Within r2SCAN, trigonal TiRu2MoN4 (space group P3m1) is found to have an E_f of -0.21 eV/atom.
ZrVNb2N4 (space group P3m1) was studied in r2SCAN, where its calculated density equals 7.622 g cm⁻³, its mean nearest-neighbor separation equals 2.169 Å, its a-axis lattice constant equals 2.973 Å, its cell parameter along the c axis equals 10.93 Å and its average nearest-neighbor distance at the 6-coordinate V site equals 2.121 Å.